crystal  space group  functional  colour CIELAB (L*)  colour CIELAB (a*)  colour CIELAB (b*)  colour CIELAB (C*)
Sr2Mg2In3  Cmcm  r2SCAN  83  -4  3  5
LuHCl  #166  r²SCAN+rVV10  60  -5  -2  5
Ca₂Cu₃Ge₂  #12  r2SCAN  80  -2  5  5
Ta₅W₄Mn  #123  r2SCAN  77  1  1  1
Sc₅Se₆  #12  r2SCAN  43  -5  -17  18
Sc₃GaO  #221  r2SCAN  78  -3  -2  4
CaLa₆Te₈  #225  r²SCAN+rVV10  47  5  -18  18
NaCd6F12  R-3  r2SCAN  5  24  -7  25
Sr₂Pd₆AlP  #166  r2SCAN  75  2  0.00  2
Ta₂RhPt  #65  r2SCAN  82  -3  2  4
Sc₆O₅  #12  r2SCAN  87  0.00  7  7
Cu  #191  r2SCAN  87  -2  4  4